First-principles data

Q: What does r²SCAN give for orthorhombic ScNiSi (Pnma) (remark: without LO-TO splitting)?
A: The ω_max(Γ) is 394 1/cm.

Q: What does r²SCAN give for orthorhombic perovskite YScO₃?
A: The specific isochoric heat capacity c_v at T = 298 K is 0.539 J g⁻¹ K⁻¹.

Q: What does r²SCAN give for trigonal MgGeTeO₆ (P-31c)?
A: The low-frequency dielectric constant is 9.7.

Q: What does r²SCAN give for monoclinic IrSiTe (P2₁/c) (at T = 600 K)?
A: The frequency at which the normalised accumulated lattice thermal conductivity for 100 nm crystallites reaches 50% is 81 1/cm and the frequency at which the normalised accumulated lattice thermal conductivity for 100 nm crystallites reaches 90% is 128 1/cm.

Task: estimate the r²SCAN+U result for YCoTeO6 (P-31c) (at 300 K).
Answer: lattice thermal conductivity (k_L) 14 W/(m·K), isotopically pure κ_ph 14 W/(m·K), lattice thermal conductivity κ_L for 100 nm grains 8.5 W/(m·K), lattice thermal diffusivity 5.7 mm²/s, volumetric specific heat at constant volume 2.50 MJ/(m³ K) and heat-capacity-weighted anharmonic linewidth-to-frequency ratio in percent 0.71

Task: estimate the r²SCAN+U result for orthorhombic Ba₂Fe₂O₅ (Imma) (at T = 300 K).
Answer: phonon frequency below which 50% of the heat is carried 54 1/cm and phonon frequency below which 90% of the heat is carried 343 1/cm

Q: What does r²SCAN give for orthorhombic LaZr₂F₁₁ (Ibam) (remark: without LO-TO splitting)?
A: The ω_max(Γ) is 640 1/cm.

Task: estimate the r²SCAN result for Ca3PbH2 (Cmcm) (at 300 K).
Answer: phonon frequency below which 50% of the heat is carried 35 1/cm and phonon frequency below which 90% of the heat is carried 181 1/cm